Simulation summary

DFT-r2SCAN gives a (012)-oriented Fe1 Mn3 surface in Pmmm a γ_surf of 1.92 J/m2.